[r2SCAN] SbP in No. 160: net magnetic moment = 0.00 μB per atom
[the Bethe-Salpeter equation (on r2SCAN's bands)] CsBi(SO4)2 in P-3: binding energy of the lowest singlet exciton by the Bethe-Salpeter equation = 1.508 eV, height of the first bright exciton above the lowest singlet = 0.000 meV, total oscillator strength of the first bright exciton = 4.69 per nm³, height of the lowest singlet exciton above the lowest triplet = 580.7 meV
[PBEsol] Ni2InSb in No. 187: resistivity at 300 K of a square wire 8 nm wide = 12.7 μΩ cm
[r2SCAN] RbLu2O2F3 in Cmmm: formation energy = -3.77 eV per atom
[HSE06] Si2O(PO4)2 in C2/m: computed least direct gap = 7.73 eV
[LDA] Re3BeAlSi4 in P4/nmm: depth of absorption at 30.4 nm by TDDFT = 69.2 nm, depth of absorption at 58.4 nm by TDDFT = 10.9 nm, reflectance at 30.4 nm by TDDFT = 0.34 %, reflectance at 58.4 nm by TDDFT = 43.9 %
[r2SCAN] BaAsH in No. 63: computed band gap = 0.00 eV
[HSE06] PbSe2 in No. 140: computed least direct gap = 0.73 eV